{"compound": "10-µm-thick zinc-blende GaN drift layer with a doping concentration of 7×10¹⁵ cm⁻³", "method": "DFT-PBEsol", "formation energy with respect to the binary compounds [meV atom⁻¹]": 6.5}
{"compound": "0.65 µm, 1×10¹⁵ cm⁻³ doped Al3InP4 layer", "method": "DFT-PBEsol", "formation energy with respect to the binary compounds [meV atom⁻¹]": 8.6}
{"compound": "0.65 µm of Al3GaSb4, doped to 2e16 cm⁻³", "method": "DFT-PBEsol", "formation energy with respect to the binary compounds [meV atom⁻¹]": 3.1}
{"compound": "10 um of 2H-SiC at a doping level of 2E16/cm3", "method": "DFT-PBEsol", "formation energy with respect to the binary compounds [meV atom⁻¹]": 0.6}